Simulation summary

* CuInBr4 in C2/m, (100) in-plane biaxial strain of -2.4%: r2SCAN+D3(BJ) longest distance from Cu to its first shell of neighbours 2.671 Å, strain normal to the (100) plane 1.633 %
* CoCu2Al4 in C2/m, (001) in-plane biaxial strain of +3%: r2SCAN meta-GGA longest distance from Cu to its first shell of neighbours 2.857 Å, strain normal to the (001) plane -4.807 %
* NaCuMnSe2 in Cm, (001) in-plane biaxial strain of +1.6%: r2SCAN meta-GGA longest distance from Cu to its first shell of neighbours 2.949 Å, strain normal to the (001) plane -1.159 %
* AgCu in P2_1/m, uniaxial strain ∥ [001]: +0.75%: r2SCAN meta-GGA longest distance from Cu to its first shell of neighbours 3.072 Å, mean transverse strain -0.254 %
* CuInI4 in C2/m, under 8 GPa: r2SCAN+D3(BJ) longest distance from Cu to its first shell of neighbours 2.761 Å, change in volume -18.65 %
* Pd6CuAuIn2 in P-1, -0.8% biaxial strain in the (001) plane: r2SCAN meta-GGA longest distance from Cu to its first shell of neighbours 2.992 Å, strain normal to the (001) plane 0.716 %
* MnCu3Fe6Al6 in C2, (010) in-plane biaxial strain of -1%: DFT (PBEsol) longest distance from Cu to its first shell of neighbours 2.944 Å, strain normal to the (010) plane 0.547 %
* LiAgCu4Ga2S8 in Amm2: r2SCAN meta-GGA longest distance from Cu to its first shell of neighbours 2.274 Å
* Zr2MnCu in Immm: r2SCAN meta-GGA longest distance from Cu to its first shell of neighbours 3.223 Å
* Sr2Cu3O5 in Cmmm, uniaxial strain ∥ [100]: -0.8%: r2SCAN meta-GGA longest distance from Cu to its first shell of neighbours 1.978 Å, mean transverse strain 0.263 %
* IrCu2Al4 in Cmmm, under 3 GPa: r2SCAN meta-GGA longest distance from Cu to its first shell of neighbours 3.028 Å, change in volume -1.914 %
* wurtzite-stannite Cu2ZnGeSe4, (100) in-plane biaxial strain of +1.6%: r2SCAN meta-GGA longest distance from Cu to its first shell of neighbours 2.442 Å, strain normal to the (100) plane -1.269 %
* Ca2Au2Cu3 in C2/m, uniaxial strain ∥ [001]: +1.2%: r2SCAN meta-GGA longest distance from Cu to its first shell of neighbours 3.181 Å, mean transverse strain -0.406 %
* Cu2GeSe3 in Cmc2_1: HSE06 hybrid DFT longest distance from Cu to its first shell of neighbours 2.451 Å
* MoCu2B4 in Immm: r2SCAN meta-GGA longest distance from Cu to its first shell of neighbours 2.320 Å
* Sr2Cu2ZrSe5 in C2/m, uniaxial strain ∥ [010]: -1.5%: r2SCAN meta-GGA longest distance from Cu to its first shell of neighbours 2.455 Å, mean transverse strain 0.390 %
* Ir2NiCu2Al5 in Cm, (010) in-plane biaxial strain of +3%: r2SCAN meta-GGA longest distance from Cu to its first shell of neighbours 2.901 Å, strain normal to the (010) plane -1.333 %
* Cu2CoS3 in Pmmn: r2SCAN meta-GGA longest distance from Cu to its first shell of neighbours 2.299 Å
* SrCu2O3 in Cmmm, uniaxial strain ∥ [001]: +3%: r2SCAN meta-GGA longest distance from Cu to its first shell of neighbours 1.964 Å, mean transverse strain -0.245 %
* Ag4CuNiSn2 in Pm, uniaxial strain ∥ [100]: -1%: r2SCAN meta-GGA longest distance from Cu to its first shell of neighbours 3.189 Å
* Co9Cu5 in Amm2, (001) in-plane biaxial strain of +3.6%: DFT (PBEsol) longest distance from Cu to its first shell of neighbours 2.574 Å, strain normal to the (001) plane -2.951 %
* CuC2N3 in Pnma, (001) in-plane biaxial strain of -1%: r2SCAN meta-GGA longest distance from Cu to its first shell of neighbours 1.815 Å
* Cu2GeS3 in Imm2, (001) in-plane biaxial strain of +1.5%: r2SCAN meta-GGA longest distance from Cu to its first shell of neighbours 2.317 Å
* Ni3Cu3Ga2 in Pmmm, -3% biaxial strain in the (010) plane: r2SCAN meta-GGA longest distance from Cu to its first shell of neighbours 2.587 Å, strain normal to the (010) plane 3.356 %